- Co4Al3Ge [Pmmm]: r²SCAN (remark: doubtful: it includes the strain energy of another functional's geometry) ΔEf -0.4 eV per atom
- Nb₂CrFe₃ [P6₃/mmc], +2.4% [0001] uniaxial strain: GGA-PBEsol calculated energy gap 0.0 eV
- MoPd₇ [I4/mmm], -1.5% (100) biaxial strain: GGA-PBEsol average DOS within approximately ±0.2 eV of the Fermi level 0.910 states/eV per atom, strain energy Es 5.759 meV atom⁻¹, half-trace of the in-plane stress tensor (compression negative) -4.321 GPa
- Cd₂Zn₂Se₃Te [C2], -0.5% (001) biaxial strain: r2SCAN+D3(BJ) calculated energy gap 1.3 eV